First-principles data

TiV7 [Im-3m] by r2SCAN → formation enthalpy 0.02 eV per atom
Li2Cd3Cl8 [C2/m] by an optimally tuned hybrid with spin-orbit coupling → calculated energy band gap 6.85 eV